DFT results

Crystal & Case & Functional & Remark & Result \\
\hline
pristine Mo(110) & triisobutylaluminium adsorbed on a full inhibitor layer of aniline (bound by aniline → C6H6N* + ½ H2; 2.6 per nm²), in-plane cell area 1.54 nm², pressure of the gas 10 Pa & transition-state theory on rev-vdW-DF2//r²SCAN+rVV10 & not checked against measurements; with estimated vibrations & log10 of the equilibrium fractional coverage by the intact molecule, ignoring reactions (250 °C) -6.7 \\
amorphous Si3N4 with 4.3 F and 4.3 NH per nm² & bis(cyclopentadienyl)ruthenium adsorbed, 1.16 nm² cell, gas at 10 Pa & transition-state theory on rev-vdW-DF2//r²SCAN+rVV10 & not checked against measurements; one patch of a glass that a learned potential made; the slab has a lower form & log10 of the equilibrium fractional coverage by the intact molecule, ignoring reactions (250 °C) -7.7 \\
amorphous HfO$_2$ surface with an OH density of 6.7 nm⁻² & tetraisopropoxohafnium adsorbed on a full inhibitor layer of bis(dimethylamino)dimethylsilane (bound by SiMe2(NMe2)2 + H* → SiC4H12N* + C2H7N; 1.7 per nm²), less one molecule per cell,, in-plane cell area 1.19 nm², pressure of the gas 10 Pa & transition-state theory on rev-vdW-DF2//r²SCAN+rVV10 & not checked against measurements; crowded by its periodic images; one patch of a glass that a learned potential made; with estimated vibrations & log10 of the equilibrium fractional coverage by the intact molecule, ignoring reactions (250 °C) -5.6 \\
pristine W(110) & MoCl5 adsorbed on a full inhibitor layer of FC6H4NH2 (bound by FC6H4NH2 → C6H5NF* + ½ H2; 2.7 per nm²), less one molecule per cell,, in-plane cell area 1.48 nm², pressure of the gas 10 Pa & transition-state theory on r²SCAN+rVV10 & not checked against measurements; with estimated vibrations & log10 of the equilibrium fractional coverage by the intact molecule, ignoring reactions (400 °C) 0.0 \\